Ti$_2$SiBiTe$_2$ (#115)
functional: BEEF-vdW
density of electronic states g(E) within roughly 0.2 eV on either side of the Fermi level: 0.543 states/eV per atom
isotropic shear modulus μ (Hill approximation): 38.09 GPa
Young's modulus (Voigt–Reuss–Hill average): 97.93 GPa
C$_{11}$: 115.0 GPa
C$_{12}$: 71.62 GPa
C$_{13}$: 41.71 GPa

TaHfS₃Se (Cm)
functional: HLE17
density of electronic states g(E) within roughly 0.2 eV on either side of the Fermi level: 0.411 states/eV per atom

ordered W$_{0.5}$Mo$_{0.5}$Pt (#123)
functional: r²SCAN
density of electronic states g(E) within roughly 0.2 eV on either side of the Fermi level: 0.735 states/eV per atom
average Fermi velocity: 4.534 10⁵ m/s
isotropic shear modulus μ (Hill approximation): 153.4 GPa
Young's modulus (Voigt–Reuss–Hill average): 394.4 GPa
C$_{12}$: 80.14 GPa
C$_{13}$: 208.9 GPa

Sn3Zn2Te5 (R-3m)
functional: optPBE-vdW
density of electronic states g(E) within roughly 0.2 eV on either side of the Fermi level: 0.170 states/eV per atom

RuTa$_4$ (#87)
functional: r²SCAN+rVV10
density of electronic states g(E) within roughly 0.2 eV on either side of the Fermi level: 0.585 states/eV per atom

PdPt$_2$IrSi$_4$ (#6)
functional: r²SCAN
density of electronic states g(E) within roughly 0.2 eV on either side of the Fermi level: 0.219 states/eV per atom

Co$_2$Cu$_2$Fe$_3$ (#12), in the Ru$_3$Cu$_2$Co$_2$ lattice
functional: r²SCAN
density of electronic states g(E) within roughly 0.2 eV on either side of the Fermi level: 0.772 states/eV per atom
spin polarization P close to the Fermi level: -69.04 %
maximum spin magnetic moment on a single atom: 3.135 Bohr magnetons

NiFeS (#164)
functional: SOGGA
density of electronic states g(E) within roughly 0.2 eV on either side of the Fermi level: 0.830 states/eV per atom

MoN (Pnma), -2.4% uniaxial strain along [001], other dimensions held
functional: LAK
density of electronic states g(E) within roughly 0.2 eV on either side of the Fermi level: 0.353 states/eV per atom

ordered Sn$_{0.5}$Ge$_{0.5}$Pb$_3$ (#25), under an applied pressure of 0.5 GPa
functional: LDA
density of electronic states g(E) within roughly 0.2 eV on either side of the Fermi level: 0.272 states/eV per atom

PtK$_4$P$_2$ (#166)
functional: PBEsol
density of electronic states g(E) within roughly 0.2 eV on either side of the Fermi level: 0.809 states/eV per atom

SnSi$_4$C (#44), ε$_{biax}$ = -2.4% in the (001) plane
functional: r²SCAN
density of electronic states g(E) within roughly 0.2 eV on either side of the Fermi level: 0.201 states/eV per atom
energy relative to the unstrained structure: 11.24 meV atom⁻¹
mean in-plane stress (negative in compression): -3.697 GPa